{"formula": "ordered Mg0.75Cd0.25Te", "sg": "#215", "case": "B_Mg defect, atomically ordered alloy", "xc": "r2SCAN+rVV10", "remark": "this charge state isn't settled", "shortest B–Te bond length, q = +1 [Å]": 2.34, "Δr(B) from the lattice site, q = +1 [Å]": 0.03, "shortest B–Te bond length, q = 0 [Å]": 2.44, "Δr(B) from the lattice site, q = 0 [Å]": 0.02, "shortest B–Te bond length, q = -1 [Å]": 2.39, "Δr(B) from the lattice site, q = -1 [Å]": 1.62}